1. Th3ZrTiN5 [Cm]: PBEsol bulk modulus 183 GPa